Simulation summary

When the reaction Si-H* + VOCl3 → Si-VOCl2* + HCl (ligand exchange on a hydrogen-ended surface) on Si(100)-(2×1):H, one H per surface dimer atom (1.18 nm² cell) is calculated with transition-state theory on HSE06-D3(BJ)//r2SCAN+rVV10 with a ωB97M-V cluster correction (remark: not checked against measurements), the log10 k_ads→TS (k in s⁻¹) at 300 °C is 0.7 and the log10 k_ads→TS (k in s⁻¹) at 400 °C is 2.5.